## Ge<sub>3</sub>C<sub>2</sub> (1 1 0) [Imm2, orthorhombic], 8.1 Å thick
r2SCAN meta-GGA results
IP: 4.8 eV

## InCdCsP<sub>2</sub> (1 0 0) [C2/m, monoclinic], 13.7 Å thick
r2SCAN meta-GGA results
IP: 3.7 eV

## Ge<sub>2</sub>AlTaO<sub>6</sub>, point defect Bi<sub>Ge</sub> in a sheet, 1 of 6 replaced
DFT (PBEsol) results
remark: doubtful
IP: 3.4 eV

## WMo4Se10 [Cm], sheet, 2 layers
DFT-LDA results
remark: doubtful
IP: 5.4 eV

## La<sub>2</sub>LiO<sub>3</sub>H (0 1 0) [Immm, orthorhombic], 7.5 Å thick
DFT (PBEsol) results
IP: 4.2 eV

## RhCs<sub>4</sub>O<sub>4</sub> (0 1 0) [C2/m, monoclinic], 13.2 Å thick
DFT (PBEsol) results
IP: 3.2 eV

## AlSiO<sub>3</sub>, (10-10)-oriented slab, film thickness ~8 Å, plane indexed on the ordered lattice, Te replacing the outermost O atoms
optB88-vdW results
IP: 3.6 eV

## Pb4SnSSe4 [I4/m], (110) surface, 13.5 Å film
LAK results
IP: 4.5 eV

## AuLaO (11-20) [R-3m, rhombohedral], 4.1 Å thick
DFT (PBEsol) results
IP: 4.0 eV

## WRuO<sub>5</sub> (1 1 0) [Amm2, orthorhombic], 4.0 Å thick
DFT (PBEsol) results
remark: doubtful: a missing or small moment may come from starting with too little spin, or none
IP: 6.8 eV

## ReNbS<sub>4</sub> [P-1, triclinic], 2D slab, 1-layer-thick film
rVV10 results
IP: 6.0 eV

## In2S2Se [R-3m], sheet, 1 layer
rVV10 results
IP: 6.6 eV

## PbSeO<sub>4</sub> (0 0 1) [P2<sub>1</sub>/c, monoclinic], 10.5 Å thick
r2SCAN+rVV10 results
IP: 7.8 eV

## K<sub>3</sub>BP<sub>2</sub> (1 1 0) [C2/c, monoclinic], 18.5 Å thick
r2SCAN meta-GGA results
IP: 3.0 eV

## Pt<sub>3</sub>Hf<sub>2</sub>S<sub>7</sub>Se<sub>3</sub>, 2D slab
HSE06 hybrid DFT results
remark: doubtful
IP: 6.0 eV

## GaIn<sub>3</sub>Te<sub>4</sub>, 2D slab
r2SCAN meta-GGA results
remark: doubtful
IP: 5.6 eV

## EuFCl (1 0 0) [P4/nmm, tetragonal], 8.0 Å thick
HSEsol results
IP: 3.7 eV

## MgS<sub>2</sub> (11-20) [R-3m, rhombohedral], 5.9 Å thick
r2SCAN+D4 results
IP: 5.0 eV

## ZrTiAs2Te2 [Imm2], (100) surface, 3.6 Å film
DFT (PBEsol) results
IP: 4.5 eV

## HgCuSI (0 1 0) [Pna2<sub>1</sub>, orthorhombic], 8.3 Å thick
DFT (PBEsol) results
IP: 5.2 eV

## Cd2ZnTe3 [C2], (100) surface, 20.2 Å film
r2SCAN meta-GGA results
IP: 5.5 eV

## vacancy-ordered double perovskite HfRb<sub>2</sub>Cl<sub>6</sub> (1 1 1) [Fm-3m, cubic], 17.5 Å thick
r2SCAN meta-GGA results
IP: 7.2 eV

## AlP [P42/mnm], (001) surface, 15.6 Å film
HSE06 hybrid DFT results
IP: 6.0 eV

## Rb3AuSn4 [Pmmn], (100) surface, 10.6 Å film
DFT-LDA results
IP: 2.8 eV

## SnSiGe<sub>2</sub> (1 1 0) [Imm2, orthorhombic], 11.8-Å-thick slab passivated with hydrogen
DFT-LDA results
IP: 4.6 eV

## Bi<sub>2</sub>HgCaBa (1 1 0) [Cmc2<sub>1</sub>, orthorhombic], 9.4 Å thick
vdW-DF-cx results
IP: 4.1 eV

## Sr<sub>6</sub>SeTe<sub>5</sub> (0 1 0) [C2/m, monoclinic], 20.8 Å thick
r2SCAN meta-GGA results
IP: 4.4 eV

## Zn<sub>3</sub>HgSSe<sub>3</sub> (0 1 0) [Cm, monoclinic], 10.0 Å thick
r2SCAN meta-GGA results
IP: 5.9 eV

## CdF<sub>2</sub> (1 1 0) [P4<sub>2</sub>/mnm, tetragonal], 10.8 Å thick
r2SCAN+SOC results
IP: 8.2 eV
experiment: CdF2 (Fm-3m): ionisation energy 11.7 eV (photoemission threshold, Ar-sputtered and annealed surface, UPS)

## Cr<sub>2</sub>O<sub>3</sub> (0 1 0) [Immm, orthorhombic], 5.8 Å thick
PBEsol+U results
remark: not the ground state
IP: 4.6 eV

## Pb2SnS3, (100) film, about 8 Å thick ({110} on the underlying cubic axes)
rVV10 results
IP: 4.7 eV

## wolframite-type TaScO<sub>4</sub> (1 1 0), 11.0 Å thick
HSE06 hybrid DFT results
IP: 7.5 eV